r²SCAN predicts that Ag2HgGeTe4 [I-42m] (+0.5% biaxial strain in the (100) plane) has a strain energy of 0.191 meV per atom and a ⟨σ_∥⟩ (tension positive) of 0.191 GPa.
GGA-PBEsol predicts that 4H-SiC [P63mc] (-1% biaxial strain in the (11-20) plane) has a strain energy of 4.049 meV per atom and a ⟨σ_∥⟩ (tension positive) of -5.609 GPa.
PET-OMat-S (machine-learned potential) predicts that cubic ZrN ([001] axis strained uniaxially by +1.2%) has a strain energy of 2.209 meV per atom and a uniaxial normal stress (compression negative) of 4.794 GPa.
PET-OMat-S (machine-learned potential) predicts that Al4 In1 P4 Sb1 [R3m] ([11-20] axis strained uniaxially by -1.5%) has a strain energy of 1.577 meV per atom and a uniaxial normal stress (compression negative) of -1.411 GPa.